Simulation summary

1. trigonal Hf2TiCN2 in P-3m1, No. 164, Sn_Hf, 1 of 8 replaced: DFT (r2SCAN) (remark: doubtful) substitutional energy 6.5 eV
2. rhombohedral CaGe2P2 in R-3m, No. 166, free-standing 2D crystal, 1 monolayer: DFT (LDA) cleavage energy 0.9 J/m^2
3. T′-phase La2CuO4, Sb_Cu, 1 of 5 replaced: DFT-PBEsol (remark: doubtful: the average over energy may be far from the value at the Fermi level itself, and can even change the other way) density of electronic states g(E) within roughly 0.4 eV on either side of the Fermi level 0.106 states/eV per atom
4. ZnRhF6 in R-3: DFT-PBEsol cell volume per atom 12 Å³ per atom
5. triclinic MgZn2Hg2Se2Te3 in P1, No. 1: DFT (LDA) formation enthalpy -0.4 eV per atom
6. NbW2MoS8 in Pm, sheet, 1 layer: r2SCAN+D3(BJ) cleavage energy 0.5 J/m^2
7. cubic MgCd3Te4 in P-43m, No. 215, Sb_Te, 1 of 16 replaced: PET-OMat-S (machine-learned potential) substitutional energy 1.4 eV
8. RbSbO2 in C2/c, (001) surface, 9.3 Å film: hybrid DFT (HSE06) specific surface energy 0.3 J/m^2
9. tetragonal Hf2ZrTiN4 in P4/mmm, No. 123, C_N (next to 4 Hf and 2 Zr), 1 of 16 replaced: HSE12s density of electronic states g(E) within roughly 0.4 eV on either side of the Fermi level 0.312 states/eV per atom
10. Rb2NiBr4Cl2 in I4/mmm, (101) surface, 11.6 Å film: DFT-PBEsol ionisation energy 5.8 eV
11. cubic BaCaZnIn in F-43m, No. 216: PET-OMat-S (machine-learned potential) polycrystalline longitudinal sound velocity 3.133 km s⁻¹, S-wave velocity of the polycrystalline material 1.716 km s⁻¹, Debye temperature from elastic constants 178.7 K
12. monoclinic CaPdF5 in C2/c, No. 15, O_F (site 1 of 3), dopant: O, 3.33%: hybrid DFT (HSE06) (remark: doubtful: a hybrid seldom loses a moment, so this one has probably kept a false state from its start) calculated largest spacing between adjacent energy levels near the Fermi level 0.462 eV, calculated highest occupied to lowest unoccupied eigenvalue gap 0.000 eV, net spin magnetization integrated over the cell 0.000 μB, maximum atom-resolved spin moment 0.700 μB
13. rhombohedral BaCaTe2 in R-3m, No. 166: TM harmonic average of the effective mass of holes over crystal directions 0.377 m_e
14. tetragonal YZrZn2 in P4/mmm, No. 123: HISS calculated bandgap energy 0.0 eV
15. orthorhombic CaPbTi2O6 in Amm2, No. 38, neutral V_O (site 1 of 4), 30-atom supercell: hybrid DFT (HSE06) max. displacement of host atoms 0.102 Å
16. tetragonal RhPd8 (100) in I4/mmm, No. 139, 8.2 Å slab: hybrid DFT (HSE06) electron work function 4.7 eV